Hf1 N4 U1 Zr2 (space group R3m), neutral vacant N site (VN); r2SCAN; change of the net moment by a vacancy: -0.20 μB
GaAl2Te3 (space group C2/m), neutral Al vacancy; r2SCAN; change of the net moment by a vacancy: 0.00 μB
Zn3In2Te6 (space group R3), neutral Te vacancy; r²SCAN+rVV10; change of the net moment by a vacancy: 0.00 μB
ilmenite-type ZnTiO₃ (space group R3̄), neutral vacant O site (VO); HSE06; change of the net moment by a vacancy: 0.00 μB
BaPd2S4 (space group P21/m), neutral Pd vacancy; r²SCAN+rVV10; change of the net moment by a vacancy: 0.00 μB
Cu4 Se5 Te1 (space group Pmmn), neutral vacant Cu site (VCu); r2SCAN; change of the net moment by a vacancy: 0.00 μB
Al1 In3 Sr2 (space group P3m1), neutral vacant In site (VIn); r2SCAN; change of the net moment by a vacancy: 0.00 μB
Ca1 Hf3 N4 (space group P6₃/mmc), neutral vacant N site (VN); r2SCAN; change of the net moment by a vacancy: 0.00 μB